Simulation summary

According to r²SCAN+SOC, C8H8N2 [P212121] has a spin splitting of the valence band of 0.00 meV and a spin splitting Δ_CB of 0.00 meV.

At the r²SCAN level, MgZrRuSn [F-43m, no. 216] shows an E_form of -0.41 eV/atom.

At the r²SCAN shifted to the HSE06 gap level, Na5RhO4 [C2/m, no. 12] shows a 589 nm refractive index for polarization 32° off the c-axis of 1.81, an index of refraction at 589 nm along a principal axis tilted 52° from a of 2.12 and a refractive index at 589 nm in a direction 14° from the b axis of 2.39.

At the r²SCAN level, Mg5GaSn6 [Cmmm] shows an elastic tensor component C44 of 11.8 GPa, an elastic tensor component C55 of 9.3 GPa and an elastic tensor component C66 of 14.1 GPa.

At the r²SCAN+U level, Cs2PuI4Br2 [C2/m, no. 12] shows an E_hull of 37 meV atom⁻¹ and a density ρ of 4.84 g cm⁻³.

At the r²SCAN+U+rVV10 level, FeH2C8O8F12 [P-1, no. 2] shows a rate of change of the band gap with pressure of -29.7 meV/GPa, a computed derivative of the band gap with respect to ln V of 0.34 eV, a computed dE_g^dir/d ln V of 0.41 eV, a d ln M/d ln V of 0.01 and a bulk modulus B of 11.4 GPa.

At the r²SCAN+U level, CuMgPt2O6 [Cmmm] shows a copper electric field gradient (V_zz) of 1.34 ×10²¹ V/m², an asymmetry parameter η of the Cu EFG tensor of 0.91, a Cu NQCC (absolute value) of 7.15 MHz, a Cu NQR frequency ν_NQR (highest line) of 4.03 MHz, a magnesium electric field gradient (V_zz) of 2.28 ×10²¹ V/m² and an asymmetry parameter η of the Mg EFG tensor of 0.26.

According to r²SCAN+rVV10, Cs2CaCdCl6 [Fm-3m, no. 225] has a Cl NQR frequency ν_NQR (highest line) of 7.57 MHz.

At the r²SCAN level, La3UO6Cl3 [P63/m, no. 176] shows a NN U–O separation of 2.09 Å, a NN La–O separation of 2.44 Å and a NN La–Cl separation of 3.06 Å.

At the r²SCAN level, Pd9AuTe2 [P4/mmm, no. 123] shows a 5p-projected electron count per Te site in the occupied bands of 3.7 and a Te 5p-band center vs. E_F (occupied states) of -5.51 eV.

At the r²SCAN level, Ta2MnRu [P4/mmm] shows an E_form of -0.26 eV/atom.

According to r²SCAN+U, Li7NpO6 [R3, no. 146] has an E_hull of 37 meV atom⁻¹ and a density ρ of 4.49 g cm⁻³.

At the r²SCAN level, ScNi2P2 [P4/nmm, no. 129] shows an E_form of -0.94 eV/atom.

According to r²SCAN, TlYbS2 [R-3m, no. 166] has a bulk elastic modulus of 48 GPa.

At the r²SCAN level, Sc3Hf2Zn3 [Immm, no. 71] shows a N(E_F) with SOC of 0.63 per eV per atom and an E_coh (SOC) of 3.83 eV/atom.

At the r²SCAN+rVV10 level, SrLaCuTe3 [Pnma] shows a NN Cu–Te separation of 2.62 Å, a NN La–Te separation of 3.17 Å and a NN Sr–Te separation of 3.36 Å.